Simulation summary

Calculations on an O atom (bonded to 1 In, 1 Ga and 1 Zn; 3.06 Å from the defect) at an O vacancy (charge 0; the missing O was bonded to 2 In and 1 Ga; nearest metals In at 1.7 Å, Ga at 1.7 Å, In at 1.8 Å, Zn at 3.4 Å and In at 3.8 Å) in amorphous InGaZnO4 of low density (4.75 g/cm³) with LAK on r²SCAN geometries (remark: such values missed their lab check; a learned potential made the glass; the sign means little, as η is near 1) yield a quadrupole coupling C_Q of ¹⁷O of -4.49 MHz. Calculations on the Shockley partial with its Burgers vector at 30° to the dislocation line in gallium phosphide [F-43m, cubic] (Burgers vector 1/6⟨112⟩, line along ⟨110⟩, glide plane (111), core structure: glide set, with its core atoms paired along the line, dipole array with cores 19 Å apart) with dielectric-dependent r²SCAN hybrid on r²SCAN geometries (remark: the same calculation in HSE06 missed its lab check) yield a highest filled level above the bulk valence band (over both cores, with a bulk gap of 2.35 eV) of 0.33 eV and a lowest empty level above the bulk valence band (over both cores, with a bulk gap of 2.35 eV) of 1.99 eV. With optB88-vdW//r²SCAN+rVV10, we obtain for the reaction Hf(NMe2)4 → C8H23HfN4* + H* (by C-H scission; Hf(NMe2)4 = tetrakis(dimethylamido)hafnium) at a full inhibitor layer of pyridine (bound by pyridine → C5H4N* + ½ H2; 4.7 per nm²), less one molecule per cell, on clean (111) facet of Cu (1.48 nm² cell) (remark: not checked against measurements; from a constrained structure, not a true saddle) a transition-state energy (relative to the separated reactants) of 0.32 eV and an activation barrier (from the adsorbed state) of 1.49 eV. With PBEsol ΔSCF on r²SCAN+rVV10 geometries, we obtain for a C atom (bonded to H and 2 C; one of 4 alike) of intact adsorbed MgCp2 on amorphous SiO$_2$ with a surface OH density of 4.1 nm⁻² (coverage 0.69 per nm²) (remark: its lab check passed, but had no case like this; one small patch, and a learned potential made the glass; the surface is metastable, as it has a lower form; partly dissociated, with a bond stretched by over 18%) a core-level C 1s binding energy (from the vacuum level of the adsorbate-free surface, calibrated to one measured line) of 288.83 eV. Calculations on the gas-phase reaction HfCp2Cl2 + HOSiH2OSiH2OH → Hf(OSiH2OSiH2OH)Cp2Cl + HCl (path: proton relay through the neighboring OH; second reactant: a molecular model of a pair of neighbouring silanols; surface modeled: silica) with transition-state theory with Eckart tunneling on r²SCAN-D4//ωB97X-D3(BJ) (remark: not checked against measurements; the direct proton transfer may be lower) yield a log10 of the rate constant in cm³ molecule⁻¹ s⁻¹ (100 °C, high-pressure limit) of -18.4, a log10 of the rate constant in cm³ molecule⁻¹ s⁻¹ (200 °C, high-pressure limit) of -18.3, a log10 of the rate constant in cm³ molecule⁻¹ s⁻¹ (300 °C, high-pressure limit) of -18.2 and a log10 of the rate constant in cm³ molecule⁻¹ s⁻¹ (400 °C, high-pressure limit) of -18.1. Calculations on the point defect Cu$_\text{Ga}$ in wurtzite gallium nitride (charge +1, spin 3/2, about C3v symmetry, nucleus: Ga with 4 N at 1.94 to 1.96 Å, 5.2 Å from the atom with the most spin) with DD-PBE0 on HSE06 geometries yield a quadrupole coupling eQVzz/h of ⁶⁹Ga of 5.79 MHz and a net spin on the atom (in its Voronoi cell) of -0.001 electrons. Calculations on the band of the Si-N stretch of NH bonded to two Si (mixed with the rock of NH2 bonded to Si; bend of NH bonded to two Si; one mode per cell) on amorphous Si$_3$N$_4$ surface terminated with 4.3 NH$_2$ and 4.3 NH groups per nm² (1.2 nm² cell) with r²SCAN+rVV10 (remark: not checked against measurements; one small patch, and a learned potential made the glass; less sure, as it couples to atoms that were held) yield an infrared intensity (per cell, field normal to the surface) of 0.6 km/mol. Calculations on the point defect Cu$_\text{i}$ in α-aluminum oxide (charge +2, spin 1/2, about Ci symmetry, nucleus: Cu with 6 O at 1.93 to 2.06 Å and 2 Al at 2.25 Å, part of the defect and with the most spin) with DD-PBE0 on HSE06 geometries yield a net spin on the atom (in its Voronoi cell) of 0.740 electrons. Calculations on the reaction TiCl$_3$Br(g) + e⁻ → TiCl$_2$Br⁺(g) + Cl⁻(g) + e⁻ with B2GP-PLYP-D3(BJ)//ωB97X-D3(BJ) (remark: not checked against measurements) yield a thermochemical threshold energy at 0 K of 9.14 eV. With PBE0-D3(BJ), we obtain for the gas-phase reaction TaCl4I → TaCl3I + Cl a Ta-Cl distance to the leaving ligand in the reactant of 2.311 Å, a total Wiberg-Mayer bond order to the leaving ligand of 0.96, a relaxed force constant of the bond that breaks of 224 N/m, a Bader charge on the leaving ligand in the reactant of -0.55 e and an electronic dissociation energy to unrelaxed fragments of 425 kJ/mol. With r²SCAN on rescaled RPBE geometries, we obtain for the point defect F$_\text{i}$ in cobalt [Fm-3m, cubic] (ferromagnetic, another low site, F next to 6 Co, 1.78 Å from the nearest ideal Co site) (remark: not checked against measurements; this functional tends to overestimate metals' moments) a relative energy (above RPBE's most stable site, which has F next to 4 Co; without zero-point energy) of -0.45 eV. With transition-state theory on rev-vdW-DF2//r²SCAN+rVV10, we obtain for the reaction MoOF4 → MoOF3* + F* at a full inhibitor layer of acetylacetone (enol) (bound by Hacac → C5H7O2* + ½ H2; 3.4 per nm²), less one molecule per cell, on clean TiN(100) surface (1.78 nm² cell, gas at 10 Pa) (remark: not checked against measurements; with estimated vibrations) a Arrhenius activation energy of the reaction from the adsorbed state (400 °C) of 0.19 eV, a log10 of the rate constant of the reaction from the adsorbed state in s⁻¹ (400 °C) of 11.8 and a log10 of the reverse rate constant in s⁻¹ (400 °C) of -1.2.